First-principles data

Sn2S3 (tin sesquisulfide), neutral Sn_S center (3-fold site) in a sheet, in the sulfur-rich limit, using a cell of 30 atoms by TPSS (remark: doubtful: it includes the strain energy of another functional's geometry) → defect formation enthalpy ΔHf 2.91 eV
Al2Co3Hf (P-3m1), neutral V_Co center (next to 4 Al and 4 Hf), 36-atom cell, μi = μi(pure element) by GGA-PBEsol → defect formation enthalpy ΔHf 0.67 eV
IrZr3Hf3Sb2 (P31m), neutral V_Hf center, 27-atom cell, μi = μi(pure element) by HSE06 (remark: doubtful: it includes the strain energy of another functional's geometry) → defect formation enthalpy ΔHf 3.01 eV
VMoC (P3m1), neutral Mo vacancy, 27-atom cell, from the pure elements by GGA-PBEsol → defect formation enthalpy ΔHf 3.89 eV
Al2RuTi (F-43m), neutral Ru_Al center (next to 4 Al and 4 Ru), 32-atom cell, μi = μi(pure element) by LDA (remark: doubtful: it includes the strain energy of another functional's geometry) → defect formation enthalpy ΔHf 2.50 eV
Ni3Pt3Mo (P63/m), neutral V_Ni center, 28-atom cell, μi = μi(pure element) by HSE06 (remark: doubtful: it includes the strain energy of another functional's geometry) → defect formation enthalpy ΔHf 1.23 eV
MgZn6Ga2 (Immm), neutral Mg interstitial, 27-atom cell, from the pure elements by GGA-PBEsol (remark: doubtful: a label or description may not fit the structure that was computed) → defect formation enthalpy ΔHf -0.03 eV
Al4In3P6As (Cm), neutral V_P center (site 1 of 6), 42-atom cell, μi = μi(pure element) by r2SCAN+D4 (remark: doubtful) → defect formation enthalpy ΔHf 3.66 eV